We ran rev-vdW-DF2 on the dissociation of adsorbed CHCO into adsorbed CHC and O on W(110) (remark: this method missed its lab check) and found that its activation barrier relative to the adsorbed reactant is 0.77 eV. We ran RPBE-D3//r²SCAN+rVV10 on aniline adsorbed on amorphous SiO2 with 4.1 OH per nm² (coverage 0.69 × 10¹⁴ cm⁻², molecular state) (remark: the same calculation in r2SCAN+rVV10 missed its lab check; one small patch, and a learned potential made the glass; the surface is metastable, as it has a lower form) and found that its electronic adsorption energy ΔE_ads, exothermic negative is -1.07 eV. We ran ωB97M-V//ωB97X-D3(BJ) on the gas-phase dissociation Fe(CO)3(NMe3)⁺ → Fe(CO)2(NMe3) + CO⁺ (remark: not checked against measurements; a ground state's spin is unsure; spin-contaminated) and found that its energy of dissociation at 0 K is 9.68 eV. When a pair made of a substitutional Sb dopant and a Si vacancy in diamond cubic Si (space group Fd-3m, no. 227) (charge 0, spin 1/2, about Cs symmetry, nucleus: Si with 3 Si at 2.34 to 2.35 Å, with the most spin) is calculated with hybrid DFT (HSE06) (remark: the ground state is unsure; the isotropic part lacks core polarization), the ²⁹Si a_iso is -311 MHz and the b(²⁹Si) (A∥ = a + 2b) is -55.8 MHz.